Simulation summary

crystal	case	theory	remark	result
clean amorphous HfO2	reaction Mo(CO)6 → Mo(CO)5* + CO, 1.19 nm² cell, gas at 10 Pa	transition-state theory on ωB97M-V//r2SCAN+rVV10	r2SCAN+rVV10 missed its lab check on sticking probabilities; one patch of a glass that a learned potential made	Arrhenius activation energy of the reaction from the adsorbed state (250 °C) 0.99 eV; log10 of the rate constant of the reaction from the adsorbed state in s⁻¹ (250 °C) 3.1; log10 of the reverse rate constant in s⁻¹ (250 °C) 4.1; log10 of the reaction probability per collision (250 °C) -3.9
clean TiN(100) surface	Mo(CO)6 adsorbed on a full inhibitor layer of butylamine (bound by BuNH2 → C4H10N* + ½ H2; 5.6 per nm²), 1.78 nm² cell	optB88-vdW//r2SCAN+rVV10	not checked against measurements; its electronic state is in doubt	molecular adsorption energy (negative if bound) -0.42 eV
bare copper(111)	reaction C8H18O3P* + H2 → OctPO3H2 + H* at a full inhibitor layer of octylphosphonic acid (bound by OctPO3H2 → PC8H18O3* + ½ H2; 5.4 per nm²), 1.48 nm² cell	r2SCAN+rVV10	-	H-O distance at the transition state (a bond that the reaction forms) 1.32 Å; H-H distance at the transition state (a bond that the reaction breaks) 0.95 Å; O-Cu distance at the transition state (a bond that the reaction breaks, shortest of 3) 2.09 Å; O-Cu distance at the transition state (a bond that the reaction breaks, longest of 3) 2.96 Å; lower bound on the transition state's imaginary frequency 862 cm-1; zero-point correction to the transition-state energy (relative to the separated reactants) 0.07 eV
methylated a-SiO2 (SiOCH model) with 2.8 Si-CH3 and 1.4 OH per nm²	reaction Ru(acac)2(CO)2 → Ru(acac)2(CO)* + CO (Ru(acac)2(CO)2 = bis(acetylacetonato)dicarbonylruthenium) at a full inhibitor layer of acetic acid (bound by AcOH + OH* → C2H3O2* + H2O; 0.7 per nm²), 1.45 nm² cell, gas at 10 Pa	transition-state theory on rev-vdW-DF2//r2SCAN+rVV10	not checked against measurements; crowded by its periodic images; one patch of a glass that a learned potential made; the slab may have a lower form; with estimated vibrations	log10 of the rate constant of the reaction from the adsorbed state in s⁻¹ (250 °C) -10.0
Si0.5Ge0.5(100) with OH on the Si end and H on the Ge end of each dimer, placed on alternate sides of the row	reaction Ge-H* + MoCl5 → Ge-MoCl4* + HCl, 1.22 nm² cell	HSE06-D3(BJ)//r2SCAN+rVV10	not checked against measurements; one random arrangement of the alloy	reaction energy (from the separated reactants to the separated products) -1.43 eV
bare ruthenium(0001)	reaction Ir(MeCp)(chd) → Ir(MeCp)* + chd* (Ir(MeCp)(chd) = (1,3-cyclohexadiene)(methylcyclopentadienyl)iridium), 1.01 nm² cell	optB88-vdW//r2SCAN+rVV10	r2SCAN+rVV10 missed its lab check on barriers; crowded by its periodic images; the saddle covers only part of the step	transition-state energy (relative to the separated reactants) -1.92 eV
bare tungsten(110)	AlCl3 adsorbed on a full inhibitor layer of aniline (bound by aniline → C6H6N* + ½ H2; 2.7 per nm²), 1.48 nm² cell, gas at 10 Pa	transition-state theory on optB88-vdW//r2SCAN+rVV10	not checked against measurements; with estimated vibrations	log10 of the equilibrium fractional coverage by the intact molecule, ignoring reactions (250 °C) 0.0
distorted cubic TaN(100), bare	reaction SiMe2(NMe2)2 → SiMe2(NMe2)* + NMe2* (SiMe2(NMe2)2 = bis(dimethylamino)dimethylsilane), 1.54 nm² cell	r2SCAN+rVV10	a structure isn't fully relaxed; the ideal slab's distortion is peculiar to this cell	Bader charge of the reacting Ta atom at the transition state 1.96 e; Bader charge of the reacting Si atom at the transition state 2.98 e; Bader charge of the reacting N atom at the transition state -1.19 e
bare rhodium(111)	reaction Ru(EtCp)2 → Ru(EtCp)* + EtCp* (Ru(EtCp)2 = bis(ethylcyclopentadienyl)ruthenium) at a full inhibitor layer of butanethiol (bound by BuSH → C4H9S* + ½ H2; 7.0 per nm²), 0.99 nm² cell, gas at 10 Pa	transition-state theory on optB88-vdW//r2SCAN+rVV10	not checked against measurements; a surface atom is drawn up, over an unknown barrier; from a constrained structure, not a true saddle; its electronic state is in doubt; r2SCAN+rVV10's magnetism here may be an artefact; the final products' energy is unknown; the top may be a constrained point on the way into the layer; with estimated vibrations	log10 of the net rate per site in s⁻¹, ignoring competing reactions (150 °C) -48.9; log10 of the net rate per site in s⁻¹, ignoring competing reactions (250 °C) -39.9; log10 of the net rate per site in s⁻¹, ignoring competing reactions (350 °C) -33.7
native cobalt oxide, modelled as wurtzite CoO(0001) with 5.7 bridging OH/nm²	reaction Ru(EtCp)2 → C14H17Ru* + H* (by C-H scission, and then H2O leaves to the gas; Ru(EtCp)2 = bis(ethylcyclopentadienyl)ruthenium) at a full inhibitor layer of (dimethylamino)trimethylsilane (bound by SiMe3(NMe2) + H* → SiC3H9* + C2H7N; 2.8 per nm²), less one molecule per cell,, 1.40 nm² cell, gas at 10 Pa	transition-state theory on HSE06-D3(BJ)//r2SCAN+rVV10	not checked against measurements; with estimated vibrations	log10 of the net rate per site in s⁻¹, ignoring competing reactions (150 °C) -0.7; log10 of the net rate per site in s⁻¹, ignoring competing reactions (250 °C) -0.3; log10 of the net rate per site in s⁻¹, ignoring competing reactions (350 °C) -0.4
amorphous MoO3, OH coverage 4.1 nm⁻² (native MoOx model)	reaction O-H* + MoCl5 → O-MoCl4* + HCl at a full inhibitor layer of (dimethylamino)trimethylsilane (bound by SiMe3(NMe2) + H* → SiC3H9* + C2H7N; 2.7 per nm²), less one molecule per cell,, 1.46 nm² cell, gas at 10 Pa	transition-state theory on HSE06-D3(BJ)//r2SCAN+rVV10	not checked against measurements; from a constrained structure, not a true saddle; one patch of a glass that a learned potential made; the products lie above the transition state; with estimated vibrations	Arrhenius activation energy of the reaction from the adsorbed state (400 °C) 0.93 eV; log10 of the rate constant of the reaction from the adsorbed state in s⁻¹ (400 °C) 6.3; log10 of the reaction probability per collision (400 °C) -2.8